Simulation summary

compound; space group; case; theory; remark; result
ferroelectric orthorhombic HfO2; -; complex formed by a Mg-for-Hf substitution and H in an interstitial position, charge 0, spin 1/2, about C1 symmetry, nucleus: H with 1 O at 0.98 Å, 1 Mg at 2.16 Å and 1 Hf at 2.52 Å, part of the defect, 2.99 Å from the atom with the most spin; HSE06; "this charge is never the stable one; the electron may be partly the host's own"; "¹H isotropic hyperfine coupling constant -0.24 MHz; ¹H anisotropic hyperfine constant b (A∥ = a + 2b) 2.37 MHz; net unpaired spin inside the atomic Voronoi polyhedron 0.000 electrons"
magnesium at the coincidence-lattice interface of rhodium (111) with the tantalum-terminated (0001) face of WC-type TaN; -; area per solute 1.00 nm², supercell with 16:13 surface cells, rotation angle 13.9°, in-plane strains in TaN of 1.5% and 1.5%; r²SCAN; "not checked against measurements; an idealized interface, with no sites tried inside the TaN"; minimum segregation energy over all sites, relative to a substitutional site in bulk Rh (negative if bound) -0.13 eV
CeO2; Fm-3m; cubic fluorite, shear plane (001), shear direction [100], all other σij = 0; HSE06 on r²SCAN geometries; "past the first instability in r2SCAN; on a coarse k-mesh that may miss the band edges"; energy gap Eg at the strain of maximum r2SCAN stress 3.68 eV
Ag substituting for Cu at the Σ5 (310)[001] symmetric tilt grain boundary in θ-CuAl2; -; 1.1 solute atoms/nm²; GGA-PBEsol; "not checked against measurements; may include another fault beside the boundary"; segregation energy from the same sort of site in bulk CuAl2 (negative if bound) at the most stable site -0.07 eV
substrate-free Hf0.5Zr0.5O2 film with a thickness of 6 cation layers, cut parallel to the (100) plane of the polar Pca21 crystal; -; polar axis c, Hf and Zr in alternate planes, 1×2 cell, bare, doped with 1 Ce for Hf per 51 Å² cell, dopants in the middle layers; r²SCAN+rVV10; "not checked against measurements; its sign can depend on which middle layer the dopants took"; doping-induced change in the vacuum-level step (face with the higher undoped vacuum level minus face with the lower) 0.05 eV
clean (111) surface of germanium in its 2×2 adatom reconstruction; -; neutral Bi atom on Ge's site, slab model with a 1.66 nm² lateral cell; HSE06-D3(BJ)//r²SCAN+rVV10; r2SCAN+rVV10 missed its lab check; "segregation energy from layer 6 to the adatom position, negative if favored -1.48 eV; E_seg (layer 6 → layer 1, site beneath an adatom), negative if favorable -1.13 eV; E_seg(L6→L1, threefold), negative for favourable segregation -1.38 eV; 6th-to-2nd-layer segregation energy, negative when segregation is favoured -0.72 eV; E(layer 3) − E(layer 6) -0.40 eV"
rhombohedral perovskite LaAlO3; -; H in an interstitial position, charge -1, Ci symmetry, local vibrational mode: the highest of 3; PBEsol at r²SCAN's lattice; -; ω_harm (80-site cell, 1 k-point) 2016 cm⁻¹
bare bixbyite Y2O3(111); -; top Y atom (originally bonded to 5 O) carrying 3 Cl and 2 NMe3 (the surface has 3 H on its O atoms), 1.94 nm² cell; r²SCAN+rVV10; a state may be metastable; "Bader atomic charge of Y 2.16 e; net Bader charge of all ligands -2.36 e; Δz of the Y atom (positive outward) 2.25 Å; minimum Y-surface bond length 2.02 Å; remaining surface coordination of the Y atom, ligands excluded 1"
protonolysis reaction In(NH2)2Cl(g) + NH3(g) → In(NH2)3(g) + HCl(g); -; -; CCSD(T)//ωB97X-D3(BJ); -; 298 K reaction enthalpy 108.7 kJ/mol
gas-phase ligand exchange SiH2(OCH3)2 + SiH4 → SiH3OCH3 + SiH3OCH3; -; -; ωB97X-D3(BJ); -; "reacting Si-O bond length in reactant 1 1.64 Å; Mayer bond order (MBO) of the reactive Si–O bond in the first reactant 1.16; Hirshfeld stockholder charge of the first reactant's silicon atom 0.44 e; length of the reacting Si–H bond in the second reactant 1.48 Å; Mayer bond order of the second reactant's reacting silicon–hydrogen bond 0.96; Hirshfeld charge at the Si center of the second reactant 0.29 e"
bare, unpassivated (001) surface of the C54 polymorph of TiSi2; -; "C atom (bonded to 3 H and C; one of 8 alike) of intact adsorbed Ta(NtBu)(NEt2)3, areal coverage of 0.64 per square nanometer"; r²SCAN on r²SCAN+rVV10 geometries; "the thin slab distorts; the surface is metastable, as it has a lower form; partly dissociated, with a bond stretched by over 18%; at best metastable, as a reacted form is lower; a bond of the surface opens; the hole is probably overscreened in this small cell; a charge-transfer final state, so the main line may lie higher"; "Q_Bader of C (final state, incl. core-hole charge) -1.11 e; ΔN_Bader of the adsorbate (core-hole state minus ground state, overestimates charge transfer) 0.56"
3-atom Re nanocluster on a bare rutile TiO2(110) support; -; before reaction with the surface; rev-vdW-DF2; "the same calculation in r2SCAN+rVV10 missed its lab check; depends on the slab's thickness; the flat form isn't level"; heaped or upright minus flat-lying energy difference -0.47 eV
PtSi; Pnma; off-center O on the Si site; GGA-PBEsol; "not checked against measurements; a lower pair with a displaced host atom isn't counted; the crystal distorts easily, so it may depend on the cell; may depend on the cell's size; only metastable, as the same atoms are lower as a pair"; "formation energy relative to the most stable O site in the extreme Pt-rich limit, where a native defect has zero formation energy 1.28 eV; formation energy relative to the most stable O site in the extreme Si-rich limit, where a native defect has zero formation energy 3.20 eV; formation energy relative to the most stable O site, at the midpoint of the chemical potential range 2.24 eV"
cubic diamond (C); -; complex formed by a vacancy and H in an interstitial position, total spin moment of 0 μB in the +1 charge state and 1 μB in the 0 charge state; DD-r²SCAN + one-dimensional multiphonon theory with HSE06 coupling; "may be a broken-symmetry spin state; other routes probably dominate; such values missed their lab check badly, and real capture can be far faster"; σp (direct multiphonon, 300 K, q = 0) 2.2e-16 cm²
hydroxylated α-Al2O3(0001) (15.3 bridging OH/nm²); -; "N atom (in C8H24N4Ta; bonded to 2 C and Ta; accepting an H bond from O; one of 4 alike) of the adsorbed product of the step O-H* + Ta(NMe2)5 → O-Ta(NMe2)4* + HNMe2, areal coverage of 0.73 per square nanometer"; PBEsol ΔSCF on r²SCAN+rVV10 geometries; "not checked against measurements; the product may have lower forms"; N 1s binding energy shift with respect to N bonded to 2 C and Ta in gaseous pentakis(dimethylamido)tantalum, average of 5 such atoms -1.11 eV
clean GaAs(110) surface; -; "surface As atom (bonded to 2 Ga, and to O of the adsorbate; 0.2 Å above the adsorbate-free surface's top heavy atom) beside intact adsorbed RuO4, areal coverage of 0.74 per square nanometer"; PBEsol ΔSCF on r²SCAN+rVV10 geometries; "its lab check passed, but had no case like this; partly dissociated, with a bond stretched by over 18%; a bond of the surface opens"; As 3d5/2 BE shift from the substrate signal 0.43 eV
gas-phase dissociation TiCp(NH2)2 → TiCp(NH2) + NH2; -; -; CCSD(T)//ωB97X-D3(BJ); not checked against measurements; BDE at 0 K 4.02 eV
AlF3···CH3CH2OH precursor complex on the gas-phase protolysis pathway to Al(CH3CH2O)F2 + HF; -; spin-zero state; ωB97X-D3(BJ); -; "Al-F bond length (bond that breaks during the reaction) 1.66 Å; Mayer bond order of the reaction's scissile Al–F bond 1.06; H-O bond length (bond that breaks during the reaction) 0.97 Å; Mayer bond order of the reaction's scissile H–O bond 0.93; r(Al–O) for the bond made in the reaction 1.91 Å; Mayer bond order of the Al–O bond formed in the reaction 0.56"
ZnInGaO4; R3m; Pb-for-In substitution, ordered structure, charge state +1, phonon-carrier scattering neglected, directionally averaged; PBEsol (partly with r²SCAN force constants) + T-matrix and Boltzmann transport; "the same calculation in r2SCAN missed its lab check on dopants that give free carriers; the defect's scattering is probably a little low; the real, disordered material conducts heat much less well"; "phononic thermal conductivity at 300 K with 1 × 10¹⁷ defects per cubic centimeter 22.7 W/mK; phonon heat conductivity for 1 × 10¹⁸ defects per cubic centimetre at 300 K 22.7 W/mK; phonon contribution to the thermal conductivity at 300 K with 1 × 10¹⁹ defects per cm³ 22.4 W/mK; kph (300 K, defect conc. 1e20 cm⁻³) 20.1 W/mK; lattice thermal conductivity κL (300 K, 1e21 defects/cm³) 13.3 W/mK"
Si(100)-(2×1), with one OH and one H on each dimer, and every OH on the same side of the row; -; reaction O-H* + Ta(NMe2)5 → O-Ta(NMe2)4* + HNMe2 (first ligand exchange), 1.18 nm² cell; r²SCAN+rVV10; not checked against measurements; "E_ads before reaction (negative = bound) -0.99 eV; overall reaction energy ΔE (isolated reactants → isolated products) -1.35 eV; reaction energy from separated reactants to separated products at the most favorable site found -1.67 eV; E(adsorbed products before desorption) − E(separated reactants) -2.39 eV; energy cost of releasing the product molecule from the surface into the gas phase 1.04 eV"
(Zn, Mo)-codoped AlN in the rocksalt structure (25% and 8.33% of cation sites, respectively); -; zero external stress, random alloy modelled by one Al32Zn12Mo4N48 SQS; r²SCAN; not checked against measurements; a-axis length 4.153 Å
non-crystalline In–Ga–Zn oxide with [In]:[Ga]:[Zn] = 10:1:1; -; "O atom (neighbours In at 2.08 Å (which has 5 O), In at 2.18 Å (5 O), In at 2.27 Å (4 O), In at 2.35 Å (5 O); 2.91 Å from the defect) at an O vacancy holding two H (charge 0; as two H on metals; the missing O was bonded to 2 In and 1 Ga; nearest metals In at 1.8 Å, In at 2.1 Å, Ga at 2.9 Å, In at 3.2 Å and In at 3.5 Å)"; LAK on r²SCAN geometries; "such values missed their lab check; a learned potential made the glass"; "¹⁷O quadrupolar coupling constant C_Q 2.15 MHz; EFG asymmetry parameter η 0.58"
HF-induced splitting of GeH2(OH)-SeGeH3 (GeSe model cluster) at its Ge–Se bond under aqueous conditions; -; 3 extra explicit H2O, [etchant] = 1 M, associative pathway; ωB97M-V/C-PCM//B3LYP-D4; this method missed its lab check; "Gibbs free energy of activation ΔG‡ at 25 °C for the greatest climb from the reactants or any previously reached minimum 76.4 kJ/mol; log10 of the Eyring rate constant per bond (s⁻¹) at 25 °C and 1 M etchant -0.6"
rock-salt MgO; -; Cd-for-Mg substitution, net charge 0 e; r²SCAN; -; "O Bader charge averaged over 6 atoms located 2.2 Å from the center of the defect -1.59 e; Mg Bader charge averaged over 9 atoms located 3.0 Å from the center of the defect 1.67 e; Mg Bader charge averaged over 6 atoms located 4.2 Å from the center of the defect 1.67 e"